First-principles data

With r²SCAN, we obtain for Sr₅Si₂N₆ (C2/c) (for T = 300 K) a median free path (heat carriers) of 5.3 nm, a median speed (heat carriers) of 1.9 km/s and a median lifetime (heat carriers) of 3.2 ps.
Calculations on La₃NiInS₇ (P6₃) (for T = 300 K) with r²SCAN yield a median free path (heat carriers) of 30 nm, a median speed (heat carriers) of 2.0 km/s and a median lifetime (heat carriers) of 14 ps.
Calculations on PSe (C2/m) (for T = 300 K) with r2SCAN+rVV10 yield a median free path (heat carriers) of 22 nm, a median speed (heat carriers) of 2.3 km/s and a median lifetime (heat carriers) of 8.1 ps.
Calculations on Zr2TeS3 (C2/m) (at 300 K) with r2SCAN+rVV10 yield a median free path (heat carriers) of 58 nm, a median speed (heat carriers) of 2.6 km/s and a median lifetime (heat carriers) of 26 ps.
With r2SCAN+U, we obtain for CoGe(BO3)2 (R-3) (at 600 K) a median free path (heat carriers) of 21 nm, a median speed (heat carriers) of 4.4 km/s and a median lifetime (heat carriers) of 4.4 ps.
Calculations on Ce₂O₃ (P3̄m1) (for T = 300 K) with r2SCAN+U yield a median free path (heat carriers) of 9.1 nm, a median speed (heat carriers) of 2.8 km/s and a median lifetime (heat carriers) of 3.6 ps.
With r²SCAN, we obtain for SiS₂ (Pna2₁) (for T = 300 K) a median free path (heat carriers) of 49 nm, a median speed (heat carriers) of 2.8 km/s and a median lifetime (heat carriers) of 15 ps.
Calculations on MnPS₃ (R3̄) (for T = 300 K) with r2SCAN+rVV10 yield a median free path (heat carriers) of 46 nm, a median speed (heat carriers) of 3.2 km/s and a median lifetime (heat carriers) of 13 ps.
Calculations on SnTaO₃ (C2) (for T = 600 K) with r²SCAN yield a median free path (heat carriers) of 8.2 nm, a median speed (heat carriers) of 2.1 km/s and a median lifetime (heat carriers) of 3.8 ps.
Calculations on SbSBr (Pnma) (for T = 300 K) with r2SCAN+rVV10 yield a median free path (heat carriers) of 10 nm, a median speed (heat carriers) of 1.7 km/s and a median lifetime (heat carriers) of 6.3 ps.
With r²SCAN, we obtain for Ba₃(BO₃)P (P6₃/mmc) (for T = 300 K) a median free path (heat carriers) of 32 nm, a median speed (heat carriers) of 2.1 km/s and a median lifetime (heat carriers) of 10 ps.
With r²SCAN, we obtain for NbO2 (I41/a) (at 300 K) a median free path (heat carriers) of 44 nm, a median speed (heat carriers) of 3.6 km/s and a median lifetime (heat carriers) of 9.3 ps.
With r²SCAN, we obtain for Li₂ZnW₂O₈ (P1̄) (for T = 600 K) a median free path (heat carriers) of 5.6 nm, a median speed (heat carriers) of 2.7 km/s and a median lifetime (heat carriers) of 2.2 ps.
With r2SCAN+U, we obtain for Ba₄Mn₃TiO₁₂ (R3̄m) (for T = 300 K) a median free path (heat carriers) of 45 nm, a median speed (heat carriers) of 3.0 km/s and a median lifetime (heat carriers) of 13 ps.
With r²SCAN, we obtain for CaZrV2O8 (I-4m2) (at 300 K) a median free path (heat carriers) of 17 nm, a median speed (heat carriers) of 3.5 km/s and a median lifetime (heat carriers) of 3.6 ps.
Calculations on Cr2O3 (R-3c) (at 600 K) with r2SCAN+U yield a median free path (heat carriers) of 40 nm, a median speed (heat carriers) of 4.4 km/s and a median lifetime (heat carriers) of 8.5 ps.
Calculations on Cs₃AlGe₂O₇ (C2/c) (for T = 300 K) with r²SCAN yield a median free path (heat carriers) of 13 nm, a median speed (heat carriers) of 1.7 km/s and a median lifetime (heat carriers) of 7.2 ps.
Calculations on Cu2MgSiSe4 (Pmn21) (at 300 K) with r²SCAN yield a median free path (heat carriers) of 130 nm, a median speed (heat carriers) of 2.1 km/s and a median lifetime (heat carriers) of 41 ps.
Calculations on NiB4O7 (Cmcm) (at 300 K) with r2SCAN+U yield a median free path (heat carriers) of 160 nm, a median speed (heat carriers) of 5.6 km/s and a median lifetime (heat carriers) of 23 ps.
Calculations on CsPrHgSe3 (Cmcm) (at 300 K) with r2SCAN+rVV10 yield a median free path (heat carriers) of 10 nm, a median speed (heat carriers) of 1.4 km/s and a median lifetime (heat carriers) of 9.1 ps.
Calculations on scheelite-type RbIO₄ (for T = 300 K) with r²SCAN yield a median free path (heat carriers) of 7.7 nm, a median speed (heat carriers) of 1.6 km/s and a median lifetime (heat carriers) of 4.3 ps.
With r²SCAN, we obtain for BaSr₃Si₂ (Pmc2₁) (for T = 600 K) a median free path (heat carriers) of 7.0 nm, a median speed (heat carriers) of 1.8 km/s and a median lifetime (heat carriers) of 3.7 ps.
With r²SCAN, we obtain for Ta₄Ir₅Sb₅ (I4̄) (for T = 300 K) a median free path (heat carriers) of 100 nm, a median speed (heat carriers) of 2.3 km/s and a median lifetime (heat carriers) of 40 ps.
With r2SCAN+U, we obtain for Mg₃ZnV₈O₁₆ (C2) (for T = 300 K) a median free path (heat carriers) of 200 nm, a median speed (heat carriers) of 4.1 km/s and a median lifetime (heat carriers) of 34 ps.